| formula | symmetry | method | remark | mixing enthalpy with respect to Fm-3m Cs2PtF6 and Fm-3m Cs2PtCl6 [meV atom⁻¹] |
|---|---|---|---|---|
| tetragonal Cs2PtClF5 | I4mm | PET-MAD-S 1.6 (machine-learned potential) | doubtful: the cell and its end members may not have kept one structure | 22.11 |
| orthorhombic Cs2PtCl3F3 | Fmm2 | r2SCAN meta-GGA | doubtful: the cell and its end members may not have kept one structure | 33.09 |